| Crystal | System | Functional | Remark | log10(R_Cu(111)/R_SiOCH) for uptake at 150 °C |
|---|---|---|---|---|
| pristine Cu(111) against a methylated amorphous SiO2 model of SiOCH bearing 2.8 Si-CH3 and 1.4 OH groups per nm² | initial uptake of tricarbonyl(2,3-dimethylbutadiene)ruthenium after the inhibitor acetic acid (100 Pa; a layer with a one-molecule gap in each cell wherever it stays, which leaves SiOCH with none), under 10 Pa of precursor | transition-state theory on r2SCAN+rVV10 (no better than guessing on published processes) | this method missed its lab check on sticking probabilities; first steps on ideal surfaces, not a film's selectivity; one patch of a glass that a learned potential made; the slab may have a lower form; this approach missed its lab check on selectivity; uptake on Cu(111) is rough; uptake on SiOCH may be too low | -13.1 |